Calculated properties

rhombohedral VP2S6 (No. 146) was studied in sX-LDA, where its largest spin moment on one atom equals 2.013 μB. Within r²SCAN, the (010) surface of orthorhombic Mn2Co3Si (No. 65) (t_film = 11.9 Å) is found to have a theoretical band gap of 0.00 eV. Within GGA-PBEsol, a neutral vacant sulfur site (site 4 of 4) in monoclinic Y5S7 (No. 12) (periodic cell with 36 atoms) is found to have a density of states within about 0.4 eV of the Fermi level of 0.252 states/eV per atom. The (11-20) surface of La2FeSnO6 (R-3) (11.6 Å film) was studied in HSE (remark: not the ground state; doubtful), where its electron affinity equals 3.09 eV. Within HSE, the (11-20) surface of TlCdCrCl6 (P312) (6.5 Å film) is found to have a magnetic moment of 0.33 μB/atom. Within r²SCAN, a neutral vacant palladium site (next to 4 Au and 8 Pd) in tetragonal PtPd6Au (No. 123) (periodic cell with 32 atoms) is found to have a density of states within about 0.4 eV of the Fermi level of 1.447 states/eV per atom. Fe substituting for Hg in HgO (P3221) (1 in 12) was studied in HSE (remark: doubtful: it includes the strain energy of another functional's geometry), where its substitution energy equals -1.70 eV. Within r²SCAN, the (010) surface of monoclinic MgCd4SeTe4 (No. 8) (t_film = 9.1 Å) is found to have a surface energy of 0.29 J/m2. Within r²SCAN, Rb substituting for Ba in BaHOI (Pnma) (1 in 8) is found to have a lattice constant a of 7.905 Å, a lattice constant b of 4.562 Å, a lattice constant c of 11.41 Å, a mean distance from the doped site to its 3 nearest neighbours of 2.868 Å and a change in volume per atom of 1.061 %. Within r2SCAN+D3(BJ), the (110) surface of tetragonal Ti4Nb3 (No. 139) (t_film = 6.9 Å) is found to have a density of states within about 0.2 eV of the Fermi level of 1.686 states/eV per atom. A neutral vacant nickel site in tetragonal MgNi4P2 (No. 136) (periodic cell with 28 atoms) was studied in HSE, where its density of states within about 0.4 eV of the Fermi level equals 0.374 states/eV per atom. A molybdenum substitutional on iron in hexagonal Mn3Fe2Ge3 (No. 193) (substituted fraction x = 1/8) was studied in r2SCAN+rVV10, where its density of states within about 0.4 eV of the Fermi level equals 0.438 states/eV per atom, its spin polarisation near the Fermi level equals -35.37 %, its net spin moment of the cell equals 56.42 μB and its largest spin moment on one atom equals 3.578 μB.